Task: estimate the hybrid DFT (HSE06) result for Ce on In's site in zinc-blende InP in F-43m.
Answer: distance from the Ce atom to its nearest neighbour, P (charge 0) 2.73 Å and displacement of the Ce atom from the lattice site (charge 0) 0.34 Å